Bi2S2IBr (space group Pmm2, no. 25) by HSE → theoretical minimum vertical gap between the valence and conduction bands 1.96 eV
GeBr·H2O (space group Cm, no. 8) by r2SCAN+rVV10 (remark: or more) → electron effective mass in the heaviest direction 50 m_e, largest principal effective mass of holes 50 m_e
LiZrSi (space group P4/nmm) by r²SCAN → mean atomic volume 17.2 Å3/atom
Na4BiH (space group Cmc21) by r2SCAN with independent particles and r2SCAN's gap, where absorption reaches 1 per μm (remark: by direct transitions alone, 0.33 eV above the indirect gap) → absorption onset (α = 1 μm⁻¹) 1.47 eV